Computed values

HISS gives a near-interface Ga dangling bond with three N back-bonds at SiO2 on both polar faces of Al0.25Ga0.75N (0.6 Å into the Al0.25Ga0.75N from interface 1, the metal face, (0001), of Al0.25Ga0.75N against SiO2, total charge 0, reaction: among the atoms of Ga-H + HF, a step that breaks Ga-H and F-H and forms Al-F and H-H) (remark: one path at one site in one model; an end point may not be fully relaxed; the path dips below its start; not checked against measurements) an initial state (IS) energy with the noninteracting neutral passivated defect and HF gas molecule as the reference of -0.61 eV.

RPBE predicts that a Si dangling bond (backed by two Si and one O) near the interface of SiO2 on Si(001) (model 3) (0.7 Å into the Si from interface 2, total charge 0, reaction: Si-H + HF → Si-F + H2) (remark: one path at one site in one model; an end point may not be fully relaxed; not checked against measurements) has an initial state (IS) energy with the noninteracting neutral passivated defect and HF gas molecule as the reference of 0.58 eV, a transition-state energy relative to the isolated neutral passivated site and gas-phase HF of 1.77 eV and an energy of the separated products relative to the separated reactants of -0.80 eV.